Calculated properties

formula  theory  remark  result
In0.3125Ga0.6875As0.0625Sb0.9375–In0.75Al0.25As heterointerface on a (001) InAs substrate  HSE06+SOC  -  ΔEc (In0.75Al0.25As relative to In0.3125Ga0.6875As0.0625Sb0.9375) -0.409 eV; ΔEv (In0.3125Ga0.6875As0.0625Sb0.9375 relative to In0.75Al0.25As) 0.763 eV; theoretical bandgap of In0.3125Ga0.6875As0.0625Sb0.9375 0.319 eV; theoretical bandgap of In0.75Al0.25As 0.674 eV
Sb(0001) in contact with B-type pentoxide-structured Ta2O5(110)  r2SCAN+rVV10  -  separation between the metal and substrate slabs 2.44 Å
Al0.7La0.3O1.5 on top of Si  dielectric-dependent PBE0  a learned potential made the glass; this method failed its lab check  theoretical insulator band gap 6.485 eV
FeP2(001) (Pnnm) deposited on LaInO3(110) (Pnma)  r2SCAN+rVV10 with HSE06 band edges  -  ΔEv (FeP2 relative to LaInO3) 2.09 eV; ΔEc (FeP2 relative to LaInO3) -0.64 eV
largely disordered Be3Ti on amorphous Al2O3 with 7 O/nm² between them  r2SCAN with HSE06 band edges  a learned potential made the glass; doubtful  Schottky barrier to the valence band 4.608 eV
TaIr3(100) (Pm-3m)/Mg2NF(001) (I41/amd)  r2SCAN+rVV10  this method failed a lab check: work of separation  ideal work of separation (W_sep) 1.96 J m-2
La3In on 3C-SiC(110)  r2SCAN with HSE06 band edges  this method failed its lab check  Schottky barrier to the conduction band 0.46 eV; Schottky barrier to the valence band 1.76 eV
Mg0.9Zr0.1O1.1 on top of GaN  r2SCAN  a learned potential made the glass  dielectric layer mass density 3.234 g/cm3; high-frequency dielectric constant of the insulator 3.061